Computed values

Formula	Space group	Method	Shortest bond length from Ti to its first coordination sphere [Å]	Maximum first-shell Ti–neighbour separation r_max [Å]
Mo3TiSe4Te4	Pm, #6	rev-vdW-DF2	2.518	2.785
baddeleyite-type titania	P2_1/c, #14	GGA-PBEsol	1.871	2.179
ZrTi3N4	C2/m	GGA-PBE	2.078	2.239
ordered Hf0.125Ti0.875Si	Pm, #6	GGA-PBEsol	2.532	2.787